{"formula": "Sc2AgGa", "sg": "Fm-3m", "case": "(111) surface", "xc": "r²SCAN", "electron work function [eV]": 3.24}
{"formula": "Al₄Cu₃YO₁₂", "sg": "Im-3, cubic", "xc": "HSE", "calculated minimum direct band gap [eV]": 2.91}
{"formula": "BaKHO", "sg": "P4/nmm, tetragonal", "xc": "r²SCAN", "magnetic moment [μB per atom]": 0.00}
{"formula": "WZn₃O₆", "sg": "R3, rhombohedral", "xc": "r2SCAN+rVV10", "ΔHf [eV atom⁻¹]": -1.93}
{"formula": "AuMg₂I₅", "sg": "C2/m, monoclinic", "xc": "r²SCAN", "ΔHf [eV atom⁻¹]": -0.91}
{"formula": "CdCu₂GeSe₃S(001) slab", "sg": "Cm, monoclinic", "xc": "r2SCAN+rVV10", "semi-local DFT electron affinity (EA) [eV]": 4.54, "ionization energy (IE) calculated with a semilocal XC functional [eV]": 4.86}
{"formula": "MoMn₄N₅", "sg": "P6₃/mmc, hexagonal", "xc": "r²SCAN", "modulus of rigidity (G) [GPa]": 93, "tensile modulus [GPa]": 244}
{"formula": "RbHf2Ti2N5", "sg": "R-3m", "xc": "r²SCAN", "area fraction of the dominant facet family in the Wulff shape [%]": 52, "elongation of the equilibrium crystal shape": 1, "sphericity (Wulff construction)": 0.71, "nanoparticle formation energy (size 5 nm) [eV atom⁻¹]": -1.548}